Simulation summary

We ran r²SCAN on neutral Ti on the Rh site (TiRh) in Rh3Ti4 in R-3 (supercell of 28 atoms) and found that its mean outward shift of the defect site's first shell of neighbours is 0.016 Å and its largest shift of a host atom is 0.067 Å.
When a neutral Ag vacancy (VAg) (site 3 of 3) in Ag3Au4Bi in Pmma (supercell of 32 atoms) is calculated with r²SCAN (remark: doubtful: the cell, or its vacuum, may be too small for this result), the mean outward shift of the defect site's first shell of neighbours is 0.004 Å and the largest shift of a host atom is 0.317 Å.
We ran r²SCAN on a neutral Mg vacancy in MgMn2Pd5 in I4/mmm (32-atom cell) and found that its mean outward shift of the defect site's first shell of neighbours is -0.022 Å and its largest shift of a host atom is 0.049 Å.
We ran r²SCAN on a neutral La vacancy (VLa) (site 2 of 2) in cubic La2O3 in Ia-3 (supercell of 40 atoms) and found that its mean outward shift of the defect site's first shell of neighbours is 0.484 Å and its largest shift of a host atom is 0.501 Å.
When a neutral Ir vacancy (VIr) in Ga4IrZn in I4/mcm (supercell of 24 atoms) is calculated with r²SCAN, the mean outward shift of the defect site's first shell of neighbours is -0.040 Å and the largest shift of a host atom is 0.178 Å.
We ran r²SCAN on a neutral Au vacancy (site 1 of 3) in Mg4Au5Al in P4/mmm (40-atom cell) and found that its mean outward shift of the defect site's first shell of neighbours is -0.056 Å and its largest shift of a host atom is 0.079 Å.
We ran HSE06 on a neutral F vacancy (VF) (site 3 of 4) in F4HKOTe in P21 (supercell of 32 atoms) and found that its mean outward shift of the defect site's first shell of neighbours is -0.172 Å and its largest shift of a host atom is 0.347 Å.
We ran r²SCAN on a neutral Sc vacancy (VSc) (site 1 of 3) in Co3Sc2Zr in P-3m1 (supercell of 36 atoms) and found that its mean outward shift of the defect site's first shell of neighbours is 0.143 Å and its largest shift of a host atom is 0.193 Å.
We ran GGA-PBEsol on neutral As on the Ga site (AsGa) (next to 6 Sb) in As2Ga3In4Sb5 in P1 (supercell of 28 atoms) and found that its mean outward shift of the defect site's first shell of neighbours is 0.037 Å and its largest shift of a host atom is 0.092 Å.
We ran r²SCAN on neutral Ir on the Sc site (IrSc) (site 2 of 3) in Ir6Sc5Sn in C2/m (supercell of 24 atoms) and found that its mean outward shift of the defect site's first shell of neighbours is -0.033 Å and its largest shift of a host atom is 0.158 Å.
When a neutral Se vacancy (VSe) (site 2 of 5) in HfPt3Se5Te3 in P3m1 (supercell of 36 atoms) is calculated with r2SCAN+D3(BJ), the mean outward shift of the defect site's first shell of neighbours is 0.010 Å and the largest shift of a host atom is 0.137 Å.
We ran GGA-PBEsol on neutral Co on the Cu site (CoCu) (site 2 of 2) in Co5Cu3 in Fmm2 (supercell of 32 atoms) and found that its mean outward shift of the defect site's first shell of neighbours is -0.013 Å and its largest shift of a host atom is 0.025 Å.
When a neutral C vacancy (VC) (site 1 of 3) in C3CrNTi3 in Cm (supercell of 32 atoms) is calculated with GGA-PBEsol, the mean outward shift of the defect site's first shell of neighbours is 0.077 Å and the largest shift of a host atom is 0.113 Å.
We ran r²SCAN on neutral Al on the Ge site (AlGe) in Al4Ge2RhY in R-3m (supercell of 32 atoms) and found that its mean outward shift of the defect site's first shell of neighbours is 0.017 Å and its largest shift of a host atom is 0.028 Å.
When neutral In on the Ga site (InGa) (next to 1 In and 3 S) in GaIn3S2Se2 in Pm (supercell of 32 atoms) is calculated with r2SCAN+D3(BJ), the mean outward shift of the defect site's first shell of neighbours is 0.148 Å and the largest shift of a host atom is 0.173 Å.
We ran r2SCAN+D3(BJ) on a neutral Zr vacancy (VZr) in Se4TeZr in C2/m (supercell of 36 atoms) (remark: doubtful: the cell, or its vacuum, may be too small for this result) and found that its mean outward shift of the defect site's first shell of neighbours is 0.154 Å and its largest shift of a host atom is 0.937 Å.
We ran r²SCAN on neutral In on the Ga site (InGa) (site 1 of 3) in Ga3In4N7 in R3m (supercell of 42 atoms) and found that its mean outward shift of the defect site's first shell of neighbours is 0.159 Å and its largest shift of a host atom is 0.161 Å.
When a neutral Si-on-Rh antisite in Rh2PdSi2 in P4/mbm (30-atom cell) is calculated with GGA-PBEsol (remark: doubtful: the result may have an error that comes from the set-up or the analysis), the mean outward shift of the defect site's first shell of neighbours is 0.012 Å.
We ran r²SCAN on neutral Ir on the Rh site (IrRh) in Ir3Rh3Ti2 in P-6m2 (supercell of 24 atoms) and found that its mean outward shift of the defect site's first shell of neighbours is -0.002 Å and its largest shift of a host atom is 0.013 Å.
We ran GGA-PBEsol on a neutral Sb vacancy (VSb) (site 4 of 5) in Al6As3In2Sb5 in R3m (supercell of 48 atoms) and found that its mean outward shift of the defect site's first shell of neighbours is -0.502 Å and its largest shift of a host atom is 0.793 Å.
When a neutral Ga vacancy (next to 2 Cu and 3 Ga) in SrCuGa6 in P4/mmm (32-atom cell) is calculated with r²SCAN, the mean outward shift of the defect site's first shell of neighbours is -0.078 Å and the largest shift of a host atom is 0.203 Å.
We ran r²SCAN on a neutral S vacancy (Vac(S)) (4-fold site) in AuS4V2 in Imm2 (supercell of 35 atoms) (remark: doubtful) and found that its mean outward shift of the defect site's first shell of neighbours is -0.449 Å and its largest shift of a host atom is 1.763 Å.
We ran r²SCAN on neutral Ga on the As site (GaAs) (site 4 of 4) in As4Ga2In3P in Cm (supercell of 30 atoms) and found that its mean outward shift of the defect site's first shell of neighbours is -0.032 Å and its largest shift of a host atom is 0.076 Å.
When a neutral Sn vacancy (VSn) (13-fold site) in Nb2Ru3Sn2 in R3m (supercell of 28 atoms) is calculated with r²SCAN, the mean outward shift of the defect site's first shell of neighbours is -0.066 Å and the largest shift of a host atom is 0.182 Å.
When a neutral In vacancy (VIn) in Au7In2MnSb2 in I4/mmm (supercell of 24 atoms) is calculated with r²SCAN (remark: not the ground state), the mean outward shift of the defect site's first shell of neighbours is 0.076 Å and the largest shift of a host atom is 0.358 Å.
When a neutral Ru-on-Al antisite (13-fold site) in RuGa2Al6 in P31m (27-atom cell) is calculated with r²SCAN, the mean outward shift of the defect site's first shell of neighbours is -0.077 Å and the largest shift of a host atom is 0.245 Å.
When a neutral Sn vacancy (VSn) (site 2 of 3) in Mg4Pd2Sn5 in P2/m (supercell of 33 atoms) is calculated with r²SCAN, the mean outward shift of the defect site's first shell of neighbours is -0.040 Å and the largest shift of a host atom is 0.270 Å.
When a neutral C vacancy (Vac(C)) (next to 3 Cr and 3 V) in C5CrTi2V2 in R3m (supercell of 40 atoms) is calculated with GGA-PBEsol, the mean outward shift of the defect site's first shell of neighbours is 0.104 Å and the largest shift of a host atom is 0.126 Å.
We ran r2SCAN+D3(BJ) on a neutral F vacancy (VF) (site 2 of 6) in AuF12Sb2 in P-1 (supercell of 30 atoms) (remark: doubtful: a label or description may not fit the structure that was computed) and found that its mean outward shift of the defect site's first shell of neighbours is 0.248 Å.
When a neutral Se vacancy (site 2 of 3) in Cd2HgSe3 in P21 (24-atom cell) is calculated with r²SCAN, the mean outward shift of the defect site's first shell of neighbours is -0.181 Å and the largest shift of a host atom is 1.738 Å.
When a neutral Se vacancy (Vac(Se)) (next to 1 Fe, 1 Ga and 2 V) in FeGaSe8V3 in R3m (supercell of 26 atoms) is calculated with r²SCAN, the mean outward shift of the defect site's first shell of neighbours is 0.026 Å and the largest shift of a host atom is 0.380 Å.
When a neutral Ni vacancy (site 2 of 8) in Ni31Si12 in P321 (43-atom cell) is calculated with r²SCAN, the mean outward shift of the defect site's first shell of neighbours is -0.036 Å and the largest shift of a host atom is 0.494 Å.